Calculated properties

Calculations on a hexagonal wurtzite Al0.75Y0.25N(0001) slab between the Hf-terminated (111) surfaces of two HfN electrodes shorted together (abrupt single-domain model, film of 8 cation layers, zigzag-chain ordering of the minority cation, NaCl-type HfN coherently strained to the film, at the interface where P points from the electrode into the film) with r2SCAN+rVV10 (remark: not checked against measurements) yield a number of contacts per unit area between film Y and electrode Hf atoms of 8.1 per nm², a minimum distance between Y in the film and Hf in the electrode of 3.30 Å and an interatomic distance averaged over Y(film)···Hf(electrode) contacts of 3.33 Å.